Calculated properties

We ran r2SCAN on an In atom (neighbours O at 2.05, 2.12, 2.16 and 2.24 Å; nearest metal Ga at 2.98 Å; 1.83 Å from the defect) with the most spin in its sphere at an O vacancy (charge +1; the missing O was bonded to 3 In; nearest metals In at 1.8 Å, In at 2.0 Å, In at 2.2 Å, Zn at 3.2 Å and Zn at 3.4 Å) in reduced-density amorphous InGaZnO4 (ρ = 4.75 g cm⁻³) (remark: not checked against measurements; a learned potential made the glass; this method's Ga and In couplings were 30 to 70% too small in two measured radicals; the isotropic part lacks core polarization; this form is never the stable one in HSE06) and found that its ¹¹⁵In hyperfine tensor average (A_xx + A_yy + A_zz)/3 is 2341 MHz, its ¹¹⁵In hyperfine coupling tensor principal component (smallest in magnitude) is 2260 MHz, its ¹¹⁵In hyperfine interaction along the principal axis of second-strongest coupling is 2263 MHz and its ¹¹⁵In hyperfine coupling tensor principal component (largest in magnitude) is 2500 MHz.